When V$_{3}$B$_{2}$ (#127) is calculated with r2SCAN meta-GGA (remark: doubtful: two programs disagree under PBEsol), the power reflection coefficient at 589 nm is 53.52 %, the extinction coefficient at 589 nm is 3.135 and the extinction coefficient at 193 nm is 2.526.

We ran DFT (PBEsol) on TiWNiAl5 (P2) (+1.5% uniaxial strain along [010]) and found that its power reflection coefficient at 589 nm is 46.78 %, its real part of the complex refractive index at 589 nm is 3.416, its extinction coefficient at 589 nm is 2.485, its real part of the complex refractive index at 193 nm is 1.552 and its extinction coefficient at 193 nm is 2.881.